Calculated properties

KMnBi [P4/nmm, No. 129] was studied in r2SCAN+rVV10, where its energy of formation equals -0.40 eV/atom.

Na2Ta3O6 [P-62m, No. 189] was studied in r2SCAN+rVV10, where its energy of formation equals -2.59 eV/atom.

Within r2SCAN, ordered LiMg0.5Cd0.5 [F-43m, No. 216] is found to have an energy of formation of -0.18 eV/atom.

Ba3Pt2 [P4/mbm, No. 127] was studied in r2SCAN, where its energy of formation equals -0.72 eV/atom.

TaWC2 [P63/mmc, No. 194] was studied in r2SCAN, where its energy of formation equals -0.24 eV/atom.

Within PBEsol, CsC4Bi [P-3m1, No. 164] is found to have an energy of formation of -0.14 eV/atom.

Within r2SCAN+rVV10, K4Ge(P2S6)2 [C2/c, No. 15] is found to have an energy of formation of -0.79 eV/atom.

Within r2SCAN, Sr2ThTe4 [Cmmm, No. 65] is found to have an energy of formation of -1.76 eV/atom.